At the WC level, LaLuTa2O8 in No. 3 (at the lattice parameters of YLuTa2O8) shows a calculated smallest direct gap of 4.129 eV. At the WC level, alpha-LiFeO2-type lithium indate shows a calculated smallest direct gap of 2.256 eV.